DFT results

When the (103) facet of tetragonal NbAl3 in I4/mmm (outer planes as cut: Al/Nb/Al/Al at depths of 0.0/0.6/1.2/1.7 Å, axes: 3.8 × 3.8 × 8.6 Å) is calculated with rev-vdW-DF2 (remark: not checked against measurements), the electron work function is 4.49 eV.